DFT results

[BEEF-vdW] BaScGeF (P4/nmm, No. 129), +2% biaxial strain parallel to (110), zero out-of-plane strain: calculated band gap Eg = 0.64 eV
[PET-OMat-S (machine-learned potential)] RbCrTeS (Cm): bulk modulus = 39 GPa
[r2SCANh] ordered Cd₀.₇₅Zn₀.₂₅Se (P-43m, No. 215): calculated smallest valence-to-conduction band gap at the same k-point = 1.745 eV
[DFT-PBEsol] CsRbNa₂S₂ (P4mm, No. 99): formation enthalpy = -1.10 eV per atom
[DFT-PBEsol] AlZn (Cm): DOS within ~0.2 eV of EF = 0.314 states/eV per atom, ħω_p (directional average) = 10.30 eV, directionally averaged resistivity–mean free path product = 6.950 10⁻¹⁶ Ω m²
[PET-OMat-S (machine-learned potential)] Ta2VRh (P4/mmm): bulk modulus = 211 GPa
[r2SCAN+D3(BJ)] Ti2Mo2S5Se3 (P3m1), +2.25% shear strain between [11-20] and [1-100]: DOS within ~0.4 eV of EF = 0.241 states/eV per atom, energy relative to the unstrained structure = 1.818 meV/atom, shearing stress (τ) = 1.349 GPa
[DFT (r2SCAN)] ScAsS₂ (P1, No. 1): hole effective mass mh* harmonically averaged over directions = 0.769 m₀, arithmetic mean of the Voigt and Reuss shear moduli = 16.39 GPa, E_Hill = 41.61 GPa, Poisson's ratio (Voigt–Reuss–Hill average) = 0.270, speed of sound (longitudinal, polycrystalline) = 4.053 km/s
[hybrid DFT (HSE06)] NiAs-type SnCu (P63/mmc), +2% biaxial strain in the (0001) plane (remark: without LO-TO splitting): highest-frequency Γ mode without LO–TO splitting = 229 cm⁻¹
[PET-OMat-S (machine-learned potential)] Ti₃Pt₃SnSi₂ (Imm2, No. 44): bulk modulus = 153 GPa
[DFT-PBEsol] CaPdF₆ (Fm-3m, No. 225): Poisson's ratio (Voigt–Reuss–Hill average) = 0.337
[DFT (r2SCAN)] InGaAlSb₂As (Cc, No. 9): atomic volume = 28.6 Å3/atom
[DFT-PBEsol] NaLi₂AlF₆ (R-3, No. 148): formation enthalpy = -3.18 eV per atom
[evGW0@r2SCAN] Ba₃NiO₄ (I4/mmm, No. 139), using the Ba₃PtO₄ cell parameters: calculated band gap Eg = 2.70 eV
[DFT (r2SCAN)] FeRh₂In (P4/mmm, No. 123), under 12 GPa pressure: net magnetization = 1.14 μ_B/atom
[DFT-PBEsol] In₂Al₃P₂As₃ (R3m, No. 160) (remark: doubtful): conduction-band effective mass = 0.09 m₀